Computed values

With PBEsol on HSE06 geometries, we obtain for iron at an interstitial site in elemental silicon (charge +1, spin 3/2, about C3v symmetry, nucleus: Si with 4 Si at 2.35 to 2.42 Å and 1 Fe at 2.43 Å, 2.43 Å from the atom with the most spin, mean of 3 alike) an integrated spin magnetization in the atom's Voronoi volume of 0.060 electrons.